DFT results

crystal	space group	case	method	remark	mean H–Zr distance (defect H to 3 Zr neighbours) [angstrom]
monoclinic ZrO2	P21/c	vacancy of O next to interstitial H, charge +1, at a 3-fold site of O, C1 symmetry	PBEsol at r2SCAN's lattice	the H fills the vacancy	2.175